Simulation summary

Mg2VO4 in C2/m / OFR2 / largest spin moment on one atom 0.973 μB
tetragonal barium plumbate in I4/mcm / HSE06 / calculated band gap 0.36 eV
ScIr2In in P4/mmm / rMS-RPBEl / volume 16.5 Å³ per atom
In3BAl2Sb6 in Pmm2 / r²SCAN / shear modulus (Hill average) 28.66 GPa / Young's modulus (Hill average) 72.70 GPa / Poisson's ratio (Hill average) 0.268 / Vickers hardness (empirical estimate) 4.328 GPa / longitudinal speed of sound in a polycrystal 4.152 km/s / transverse speed of sound in a polycrystal 2.336 km/s
InGeSb in P2_13, constrained to the AuGeSb lattice / HISS / density of states within about 0.4 eV of the Fermi level 0.462 states/eV per atom
Cs2CdS2 in Ibam, under biaxial strain of -0.8% in the (010) plane / HSE06 / calculated band gap 3.35 eV
In2Ga2TeSe5 in Cm / r²SCAN+D3(BJ) / density 5.531 g/cm³ / mean distance to the nearest neighbour 2.480 Å / lattice constant a 20.56 Å / lattice constant b 4.008 Å / lattice constant c 6.496 Å / β of the conventional cell 90.35 °
LiCuHgSnS4 in I-4 / AM05 / hole mass (harmonic mean over directions) 0.333 m_e